Calculated properties

At the LAK level, orthorhombic Pt4TiZr2Si4 (#71) (remark: doubtful: it includes the strain energy of another functional's geometry) shows an alloy formation enthalpy from the Immm parent compounds Zr3Pt4Si4 and Ti3Pt4Si4 of 47.54 meV/atom.